Computed values

Crystal, Space group, Case, Functional, Remark, CBM effective mass [mₑ]
Mo2SSe3, -, "sheet, +0.75% biaxial strain in its plane", PBE, -, 0.48
Hf₂BiKO₆, No. 25, +1.5% [010] uniaxial strain, PBE, doubtful, 1.27